First-principles data

When a SrZn3(1 0 0) slab (C2/m) (15.2 Å slab) is calculated with DFT-r2SCAN, the surface energy is 0.7 J/m2.

When a sheet of NbW2S5Te is calculated with DFT-PBEsol, the density of states within about 0.4 eV of the Fermi level is 0.442 states/eV per atom.

We ran r²SCAN+rVV10 on Hf4SnSe9Te (Cm) and found that its calculated gap between filled and empty levels is 0.199 eV.

We ran DFT-HSE06 on P substituting for S in Cd3STe2 (P3m1) (1 in 4) and found that its calculated widest gap near the Fermi level is 1.203 eV and its calculated gap between filled and empty levels is 0.000 eV.

We ran DFT-PBEsol on a neutral F interstitial in AgSnF6 (P-1) (32-atom cell) and found that its density of states within about 0.4 eV of the Fermi level is 0.380 states/eV per atom.

We ran DFT (LDA) on HfTiPt3 (Cmcm) (remark: doubtful: it includes the strain energy of another functional's geometry) and found that its energy of formation is -1.0 eV/atom.

We ran DFT-HSE06 on a GaAlNAs(1 0 0) slab (Pmn21) (8.7 Å slab) and found that its ionization energy is 5.5 eV.

We ran DFT-r2SCAN on V_Hf^× in Hf2Ti2Al3 (Cmmm) (supercell of 28 atoms) and found that its mean outward shift of the defect site's first shell of neighbours is 0.020 Å and its largest shift of a host atom is 0.142 Å.